Computed values

According to hybrid DFT (HSE06), Mn4ZnSSeTe3 (Cm) (remark: not the ground state) has a net magnetic moment of 2.00 μB per atom.
At the DFT-LDA level, Gd3RbTl2S6 (C2/m, no. 12) shows a net magnetic moment of 1.75 μB per atom.
According to HISS, VSTe (R-3m, no. 166) (remark: doubtful) has a net magnetic moment of 0.48 μB per atom.
At the DFT-LDA level, Pb2NiF6 (P-3, no. 147) shows a net magnetic moment of 0.22 μB per atom.
At the hybrid DFT (HSE06) level, LiMnBr4 (I-4, no. 82) shows a net magnetic moment of 0.00 μB per atom.
According to hybrid DFT (HSE06), VRuTaO6 (P4_2nm, no. 102) (remark: doubtful) has a net magnetic moment of 0.00 μB per atom.
At the hybrid DFT (HSE06) level, Mn3PtC (P-4m2, no. 115) (keeping the Mn3PtN lattice) (remark: doubtful) shows a net magnetic moment of 0.00 μB per atom.
At the DFT (r2SCAN) level, Sr2MnSnO6 (I4/m, no. 87) (biaxially strained by -2.4% in the (001) plane) shows a net magnetic moment of 0.30 μB per atom.
According to DFT-LDA, FeCo2Ga (Fm-3m, no. 225) (ε_[111] = -1.5%, uniaxial) has a net magnetic moment of 1.23 μB per atom. As measured, unstrained FeCo2Ga (Fm-3m) has a saturation moment per atom of 1.29 μB (at 4.2 or 5 K).
According to hybrid DFT (HSE06), Ba2CrVSO5 (I4mm, no. 107) (keeping the Ba2CrNbSO5 lattice) has a net magnetic moment of 0.30 μB per atom.
According to PBEsol+SOC, FeZn (Pm-3m, no. 221) has a net magnetic moment of 1.12 μB per atom.
At the hybrid DFT (HSE06) level, PtNi3 (R-3m, no. 166) (sheared by +4.5% between the [1-100] and [0001] axes) (remark: doubtful: the cell isn't fully relaxed) shows a net magnetic moment of 0.77 μB per atom. Measurements on unstrained Ni0.75Pt0.25 (alloy) find a saturation moment per atom of 0.44 μB.
According to DFT (PBEsol), Fe2NiPd (Cmmm, no. 65) (keeping the Fe2PtPd lattice) has a net magnetic moment of 1.69 μB per atom.
According to r2SCAN+rVV10, ilmenite-type MnNiO3 (R-3) (-3% biaxial strain in the (0001) plane) has a net magnetic moment of 0.20 μB per atom. In experiments on unstrained MnNiO3 (R-3), the saturation moment per atom is 0.088 μB (298 K, room temperature, not ground state).
At the DFT-LDA level, RuCo2Ag (P3m1) (at 3 GPa) shows a net magnetic moment of 0.70 μB per atom.
According to HSEsol, Pt8NiPd (P4/m, no. 83) has a net magnetic moment of 0.54 μB per atom.
According to DFT (PBEsol), double perovskite Ba2HoSbO6 (biaxially strained by -3% in the (001) plane) (remark: not the ground state) has a net magnetic moment of 0.40 μB per atom.
At the DFT (r2SCAN) level, Fe4Ir (I4/m) (+3% uniaxial strain along [110]) shows a net magnetic moment of 2.42 μB per atom.
At the DFT (PBEsol) level, HfCrSi2C4 (P3m1) shows a net magnetic moment of 0.25 μB per atom.
According to TM, LaEuPo2 (P4/mmm) has a net magnetic moment of 1.76 μB per atom.
According to hybrid DFT (HSE06), VSnS2Se2 (P-3m1, no. 164) (keeping the NbSnS2Se2 lattice) has a net magnetic moment of 0.17 μB per atom.
According to DFT (PBEsol), YbLuCo4 (I-4m2) (remark: doubtful) has a net magnetic moment of 0.77 μB per atom.
At the DFT (PBEsol) level, LaNiO4 (P-1, no. 2) shows a net magnetic moment of 0.16 μB per atom.
At the DFT (PBEsol) level, MnPd (Cmmm, no. 65) (remark: not the ground state) shows a net magnetic moment of 2.11 μB per atom.